Calculated properties

Task: estimate the rev-vdW-DF2 result for Cs4Br3F2 in P-1, No. 2.
Answer: magnetic moment per atom 0.00 μB per atom

Task: estimate the HSE06+D3 result for KC2N3 in P21/m, No. 11.
Answer: calculated min. direct gap 4.51 eV and ρ_calc 2.23 g/cm3

Q: What does r²SCAN give for PdRaH2 in P3121, No. 152?
A: The formation energy is -0.53 eV/atom.

Task: estimate the r²SCAN result for Nb8Ba3O21 in P63/mcm, No. 193.
Answer: V/N 13.8 A^3/atom

Q: What does DD-r2SCANH with spin-orbit coupling give for IrPS in P213, No. 198?
A: The calculated energy band gap is 2.46 eV.

Q: What does r²SCAN give for CdCa2Li6O6 in R-3, No. 148?
A: The m*_DOS,e is 0.58 m0, the electron effective mass in the lightest direction is 0.57 m0, the effective electron mass mn* in the direction of largest mass is 0.65 m0, the splitting between the lowest and next conduction bands at the conduction band minimum is 2.78 eV, the hole density-of-states effective mass is 15.12 m0 and the mh* along the lightest direction is 3.76 m0.

Q: What does r²SCAN give for NbNdO4 in C2/c, No. 15?
A: The formation energy is -3.40 eV/atom.

Q: What does PBEsol give for Pb3Hf5O in P63/mcm, No. 193?
A: The ρ_calc is 14.54 g/cm3 and the electronic density of states at the Fermi level N(EF) is 0.54 per eV per atom.

Task: estimate the r²SCAN result for Sn3YAs4 in Pm-3m, No. 221.
Answer: magnetic moment per atom 0.00 μB per atom

Task: estimate the an optimally tuned hybrid with spin-orbit coupling result for In3ICl2 in C2/m.
Answer: calculated energy band gap 1.76 eV

Q: What does DD-r2SCANH with spin-orbit coupling give for CsTa(PO4)2 in P21/m?
A: The lowest direct band-to-band transition energy minus band gap in DD-r2SCANH is 0.07 eV.

Task: estimate the strained cells' levels (r2SCAN, without spin-orbit coupling) result for Bi2Mg2Ba in P-3m1, No. 164 (temperature: 300, bands: hse06, carriers: electrons, doping: 19).
Answer: electron deformation potential 2.4 eV